PBEsol + non-self-consistent spin-orbit coupling on rescaled r2SCAN geometries run on NbP in No. 109, freestanding 0.66-nm-thick (112)-oriented thin film, [11-1] transport at 300 K, asymmetrically terminated film of 6 atomic planes, Nb-terminated top side decorated with ordered O adatoms at an areal density of 3.4 nm⁻² (remark: not checked against measurements; for the clean film: functionals differ widely on its moments) finished: ballistic conductance normalized to the clean-film value in the same crystallographic direction = 0.679
RPBE on rescaled r2SCAN geometries run on CoSi in No. 198, freestanding 0.66-nm-thick (100)-oriented thin film, 12-atomic-layer slab, both sides Co/Si-terminated and cleaved 0.87 Å above the next Co/Si plane, top side covered by an ordered Cl overlayer (5.2 atoms nm⁻²), at 300 K, current parallel to the less conductive in-plane <100> axis (remark: not checked against measurements; a lower magnetic state may have been missed; functionals differ widely on its moments; for the clean film: very sensitive to the Fermi level) finished: ballistic conductance normalized to the clean-film value in the same crystallographic direction = 0.808
RPBE on rescaled r2SCAN geometries run on Al in No. 225, freestanding 0.69-nm-thick (111)-oriented thin film, thickness: 3 atomic layers, top-side adsorbate: ordered F at 7.3 atoms/nm², temperature: 300 K, transport direction: [1-21] (remark: not checked against measurements; partly reconstructed from the ideal cut) finished: ballistic conductance normalized to the clean-film value in the same crystallographic direction = 1.12
PBEsol on rescaled r2SCAN geometries run on CuAl2 in I4/mcm, free-standing 1.12 nm thick (101) film, 18 atomic layers, both faces Al-terminated and cut 0.34 Å above the next Cu layer, with 4.3 H atoms/nm² adsorbed in an ordered layer on the top face, 300 K, current along [1-1-1] (remark: not checked against measurements; for the clean film: partly reconstructed from the ideal cut) finished: ballistic conductance normalized to the clean-film value in the same crystallographic direction = 0.912
PBEsol on rescaled r2SCAN geometries run on TiSi2 in No. 70, freestanding 0.87-nm-thick (111)-oriented thin film, a < b < c setting, 14 atomic layers, Si-terminated on both faces with the cut 0.28 Å above the next Si layer, ordered O adlayer of 4.4 atoms/nm² on the top face, 300 K, current along [1-10] (remark: not checked against measurements; partly reconstructed from the ideal cut; for the clean film: partly reconstructed from the ideal cut) finished: ballistic conductance normalized to the clean-film value in the same crystallographic direction = 0.840
RPBE on rescaled r2SCAN geometries run on MoP in P-6m2, free-standing 1.13 nm thick (11-20) film, 7 atomic layers, with 5.6 H atoms/nm² adsorbed in an ordered layer on the top face, 300 K, current along [0001] (remark: not checked against measurements; functionals differ widely on its moments; for the clean film: very sensitive to the Fermi level) finished: ballistic conductance normalized to the clean-film value in the same crystallographic direction = 1.16